DFT results

Formula, Space group, Theory, Mean atomic volume [Å3/atom]
orthorhombic Hf2ZrC3 (hafnium zirconium carbide), #65, GGA-PBE, 13